| compound | system | method | remark | solute energy relative to that at its most favourable site in bulk Mo (negative values indicate a segregation tendency) [eV] |
|---|---|---|---|---|
| O interstitial at the asymmetric Σ23 (5 -14 3)/(-5 -13 6) grain boundary in bcc Mo (40.5° misorientation) | site ranked 17 of 86 by stability with a machine-learned interatomic potential (1 = most stable), 0.66 solute atoms/nm² | DFT-r2SCAN | not checked against measurements | -2.12 |